Q: What does r2SCAN+rVV10, from the optical spectrum give for rhombohedral ScHgO2 [R-3m]?
A: The free-carrier plasma energy is 3.32 eV.

Task: estimate the r2SCAN, from the optical spectrum result for trigonal In3SiTe2 [P-3m1].
Answer: free-carrier plasma energy 5.23 eV

Task: estimate the PBEsol, from the optical spectrum result for CaMgZn [Pnma] (wavelength: 350, thickness: 10).
Answer: free-carrier plasma energy 4.40 eV

Task: estimate the PBEsol, from the optical spectrum result for hexagonal PdCa2 [P-62m] (wavelength: 633, thickness: 10).
Answer: free-carrier plasma energy 2.57 eV

Task: estimate the r2SCAN, from the optical spectrum result for trigonal Ga26Na8N25 [P3m1] (wavelength: 633, thickness: 10).
Answer: free-carrier plasma energy 2.43 eV

Task: estimate the r2SCAN+rVV10, from the optical spectrum result for LiTe [Cmcm].
Answer: free-carrier plasma energy 5.32 eV

Q: What does r2SCAN, from the optical spectrum give for Cu5Zn4Ga [P4/nmm]?
A: The free-carrier plasma energy is 8.80 eV.

Task: estimate the r2SCAN, from the optical spectrum result for cubic MgLi2Sb [Fm-3m].
Answer: free-carrier plasma energy 6.01 eV

Q: What does r2SCAN, from the optical spectrum give for tetragonal Sr3Ag2O4Cl2 [I4/mmm]?
A: The free-carrier plasma energy is 3.28 eV.

Task: estimate the r2SCAN+rVV10, from the optical spectrum result for tetragonal Tl7Hg2Ba [P4/mmm].
Answer: free-carrier plasma energy 5.30 eV

Task: estimate the PBEsol, from the optical spectrum result for tetragonal In4Mg3Ca [P4/mmm] (wavelength: 633, thickness: 10).
Answer: free-carrier plasma energy 6.83 eV

Task: estimate the r2SCAN, from the optical spectrum result for cubic GaPtLi2 [F-43m].
Answer: free-carrier plasma energy 7.56 eV

Q: What does r2SCAN, from the optical spectrum give for tetragonal TcHf3Cl2 [P4mm]?
A: The free-carrier plasma energy is 2.57 eV.

Task: estimate the PBEsol, from the optical spectrum result for SrZn2 [P6/mmm] (wavelength: 633, thickness: 10).
Answer: free-carrier plasma energy 5.93 eV

Task: estimate the r2SCAN+rVV10, from the optical spectrum result for cubic Al3GaPt2 [Pn-3m].
Answer: free-carrier plasma energy 7.98 eV

Q: What does r2SCAN, from the optical spectrum give for hexagonal Ni2LuCaAs2 [P6_3/mmc]?
A: The free-carrier plasma energy is 3.72 eV.

Q: What does PBEsol, from the optical spectrum give for cubic SnPtSc [F-43m] (wavelength: 633, thickness: 10)?
A: The free-carrier plasma energy is 4.15 eV.

Q: What does r2SCAN, from the optical spectrum give for hexagonal PtLi2 [P6/mmm]?
A: The free-carrier plasma energy is 5.97 eV.

Task: estimate the PBEsol, from the optical spectrum result for Pt4Ge [Cmmm] (wavelength: 800, thickness: 10).
Answer: free-carrier plasma energy 6.67 eV

Task: estimate the r2SCAN, from the optical spectrum result for monoclinic IrI3F2 [C2/m].
Answer: free-carrier plasma energy 3.34 eV

Task: estimate the r2SCAN+rVV10, from the optical spectrum result for cubic SrSb3 [Pm-3m] (wavelength: 513, thickness: 10).
Answer: free-carrier plasma energy 7.15 eV

Task: estimate the r2SCAN+rVV10, from the optical spectrum result for tetragonal Bi2LiSb [P4/mmm].
Answer: free-carrier plasma energy 9.51 eV

Q: What does r2SCAN, from the optical spectrum give for rhombohedral Mo6NaS8 [R-3]?
A: The free-carrier plasma energy is 1.84 eV.

Task: estimate the r2SCAN, from the optical spectrum result for cubic In2Hg2Ni [Pn-3m].
Answer: free-carrier plasma energy 6.29 eV